Co4Ge (space group R-3m)
functional: r²SCAN
K0: 196 GPa

Cs12 F1 H11 S6 Se4 Te1 (space group Pm)
functional: HSE
computed band-gap energy: 3.38 eV

C4 Sn3 Ta2 Ti4 (space group P-6m2)
functional: r²SCAN
rigidity modulus: 102 GPa
modulus of elasticity: 252 GPa

O14 Sc7 Y3 (space group P1), (1 1 2) facet
functional: r²SCAN
surface formation energy: 1.40 J/m^2